Task: estimate the r2SCAN meta-GGA result for substitutional Cd on the In site (Cd_In) in In₂AgNaTe₄ (space group I-42m) (1 out of 8).
Answer: ΔE_sub 0.65 eV

Task: estimate the SOGGA result for CuIr₄La₂As₃ (space group P-4m2).
Answer: DOS near EF (about ±0.4 eV) 0.471 states/eV per atom

Q: What does HSE06 hybrid DFT give for a FeRu₂V₅(1 0 0) slab (space group I4/mmm) (d_slab = 10.3 Å)?
A: The calculated energy gap is 0.00 eV.

Task: estimate the r2SCAN meta-GGA result for ordered Li₂MnBr₃.₇₅Cl₀.₂₅ (space group Imm2).
Answer: largest local spin magnetic moment μ_spin 4.608 Bohr magnetons